TiCoZn2 in Fm-3m
functional: DFT (r2SCAN)
formation energy from the elements: -0.09 eV atom⁻¹

Nb2Si3C5 in P3m1
functional: MACE-MPA-0 (machine-learned potential)
average volume per atom: 12.0 Å³ per atom

HgZnSSe in P3m1
functional: PET-MAD-S 1.6 (machine-learned potential)
remark: without LO-TO splitting
highest optical phonon frequency at Γ: 306 cm-1

WMoO6 in P2_1, biaxially strained by -2% in the (001) plane
functional: DFT (r2SCAN)
a: 3.859 Å
b-axis length: 7.443 Å
c-axis lattice parameter: 7.699 Å
mass density: 5.643 g cm⁻³
average nearest-neighbour interatomic distance: 1.780 Å
shortest W–neighbor distance in the first coordination shell: 1.769 Å